DFT results

formula; functional; d(C–C) in the adsorbate [Å]
CH3CH(CH3)CH3 adsorbed on the Al-terminated θ-CuAl2(001) surface; rev-vdW-DF2; 1.53